Computed values

[PBEsol ΔSCF on r²SCAN+rVV10 geometries] hydroxylated (0001) surface of α-Al2O3 with a bridging OH density of 15.3 nm⁻², surface O atom (bonded to 2 Al, and to Zr of the adsorbate; accepting an H bond from O; level with the adsorbate-free surface's top heavy atom) beside the adsorbed product of the step O-H* + ZrCl4 → O-ZrCl3* + HCl, 0.73 nm⁻² coverage (remark: its lab check passed, but had no case like this; the product may have lower forms): O 1s XPS binding energy referred to the vacuum level of the surface before adsorption and calibrated to a single measured peak = 534.25 eV, ΔBE(O 1s) vs. the substrate peak = -0.09 eV
[HSE06 ΔSCF on r²SCAN+rVV10 geometries] amorphous SiO2 surface with OH at an areal density of 4.1 nm⁻², O atom (in a molecule with no bond to the surface; bonded to C; one of 3 alike) of intact adsorbed tricarbonyl(1,3-cyclohexadiene)ruthenium, 0.69 nm⁻² coverage (remark: its lab check passed, but had no case like this; one small patch, and a learned potential made the glass; the surface is metastable, as it has a lower form): O 1s XPS binding energy referred to the vacuum level of the surface before adsorption and calibrated to a single measured peak = 538.78 eV, ΔBE(O 1s) vs. the substrate peak = 0.61 eV
[r²SCAN ΔSCF on r²SCAN+rVV10 geometries] hydroxylated (-111) face of monoclinic-phase HfO2 bearing 2.3 terminal and 2.3 bridging OH groups per square nanometer, surface O atom (bonded to Hf, and to Hf of the adsorbate; accepting an H bond from O; level with the adsorbate-free surface's top heavy atom) beside the adsorbed product of the step O-H* + Hf(NEtMe)4 → O-Hf(NEtMe)3* + HNEtMe, 0.76 nm⁻² coverage (remark: its lab check passed, but had no case like this; the product may have lower forms): O 1s XPS binding energy referred to the vacuum level of the surface before adsorption and calibrated to a single measured peak = 534.95 eV, ΔBE(O 1s) vs. the substrate peak = -0.25 eV, O 1s BE shift from the substrate line (initial-state part only) = -0.26 eV, relaxation contribution to the O 1s chemical shift with respect to the substrate peak = 0.01 eV
[r²SCAN ΔSCF on r²SCAN+rVV10 geometries] β-Si3N4(0001) with 6.0 F and 6.0 NH per nm², O atom (in C4H12HfO4; bonded to C and Hf; one of 2 alike) of reacted Hf(OMe)4 (turned into C4H12FHfO4 (with F from the slab, on Si)), 0.67 nm⁻² coverage (remark: its lab check passed, but had no case like this; other products may be lower): O 1s XPS binding energy referred to the vacuum level of the surface before adsorption and calibrated to a single measured peak = 536.20 eV